Computed values

Cl_N in wurtzite AlN [P6_3mc, no. 186] (site fraction 1/36) was studied in r²SCAN, where its energy of substitution equals 8.6 eV.
Within HSE, Y4Cu4O4SeS3 [I4mm, no. 107] is found to have a volume of 16 Å³/atom.
ordered Cd0.5Hg0.5VO3 [P1, no. 1] was studied in HSE06+D3(BJ) (remark: doubtful: the cell and its end members may not have kept one structure), where its ΔE_mix vs. P-1 HgVO3 and P-1 CdVO3 equals -33.12 meV per atom.
Ag2Sn (100) [I4/mmm, no. 139] (3.6 Å thick) was studied in r²SCAN, where its E_vac − EF equals 4.2 eV.